DFT results

At the r²SCAN level, NiPt (Pmc2_1) shows a resistivity–mean free path product along the worst axis of 11.8 ×10⁻¹⁶ Ω m² and a degree of spin polarization of the current of 37 %.

At the r²SCAN level, La2PdPt3Sn4 (P-4m2) shows an imaginary dielectric function ε2 (interband only) at 3 eV of 9.3 and an imaginary dielectric function ε2 (interband only) at 5 eV of 7.4.

At the r²SCAN level, LaCu3Al2 (Cmmm) shows a main component Vzz of the EFG tensor at La of 1.86 ×10²¹ V/m², a La quadrupolar asymmetry parameter ηQ of 0.60, an absolute value of the nuclear quadrupole coupling constant of lanthanum of 9.28 MHz, a La NQR frequency ν_NQR (highest line) of 1.91 MHz, a main component Vzz of the EFG tensor at Al of 0.48 ×10²¹ V/m² and an Al quadrupolar asymmetry parameter ηQ of 0.63.

According to r²SCAN, Ca2VN3 (C2/c) has a VB1–VB2 splitting of 0.04 eV.

According to HSE, AlAsO4 (I4_1md) has a theoretical E_gap of 2.90 eV.

According to r2SCAN+U+rVV10, CuNpO2(TeO3)2 (P-1) has a ⟨V_Bader⟩(Cu) of 12.3 Å^3, a ⟨V_Bader⟩(Np) of 14.2 Å^3, a ⟨V_Bader⟩(Te) of 17.3 Å^3 and a ⟨V_Bader⟩(O) of 14.5 Å^3.

According to r²SCAN, Y8RhPd2 (C2/m) has a 44 component of the elastic stiffness tensor in Voigt notation of 27.6 GPa, a 55 component of the elastic stiffness tensor in Voigt notation of 12.4 GPa, a 66 component of the elastic stiffness tensor in Voigt notation of 26.8 GPa, a 15 component of the elastic stiffness tensor in Voigt notation of -5.1 GPa, a 25 component of the elastic stiffness tensor in Voigt notation of 1.0 GPa and a 35 component of the elastic stiffness tensor in Voigt notation of -10.2 GPa.

At the r²SCAN level, Y4Ir2Cu (R-3m) shows a cell volume per atom of 22.6 Å³/atom.

At the r2SCAN shifted to the HSE06 gap with spin–orbit coupling level, Bi3BO6 (Pnma) shows a long-wavelength limit of the optical refractive index n∞ of 2.36, an ion-clamped dielectric constant of 5.55, an index of refraction at 589 nm of 2.50, a long-wavelength Δn of 0.105, a Δn(589 nm) of 0.133 and an Abbe number of 11.

According to r²SCAN, Cu2MgMnS4 (I-42m) has a N(EF) of 0.33 per eV per atom.

According to r2SCAN+rVV10, KCmTe4 (P4/nbm) has a largest local spin moment inside an integration sphere of 6.89 μB.

At the r2SCAN+U level, Ca2MnTiO6 (P2_1/c) shows a rigidity modulus of 114 GPa, a tensile modulus of 287 GPa, a Poisson's ratio of 0.25, a mass density of 4.32 g/cm^3, a bulk modulus of elasticity of 194 GPa and a universal elastic anisotropy (AU) of 0.05.